| formula | system | functional | remark | result |
|---|---|---|---|---|
| TiO2:Ga (rutile, 2 Ga_Ti + 1 V_O in 8 f.u.) | lowest arrangement found, (110) film clamped to the lattice of IrO2, space group P1 | r2SCAN+rVV10 | not checked against measurements; for one orientation of the dopants; the film keeps a shear from its dopants' order | in-plane strain ε∥ applied via the basal lattice parameter (> 0 for tension) -2.33 %; in-plane misfit strain from the c lattice constant (tensile positive) 6.29 % |
| an O vacancy with added N near the interface of amorphous HfO2 on amorphous InGaZn4O7 | 0.2 Å into the amorphous HfO2 from interface 1 | DFT-HSE06 | one site in one model; this method missed its lab check | isotropic N-14 hyperfine coupling constant of the atom with the largest spin density, charge state +3 22.5 MHz |